clean W(110) surface, band of the bend of CH bonded to two C and W (mixed with the C-C stretch of CH bonded to two C and W; the 4th highest in wavenumber of 7 such; 2 modes per cell) at the reacting site after the step aniline → NHPh* + H* (aniline dissociates at a bond to H), 1.1 nm² cell by r²SCAN+rVV10 (remark: not checked against measurements; the product may have lower forms) → IR intensity per cell with the field normal to the surface 0.5 km/mol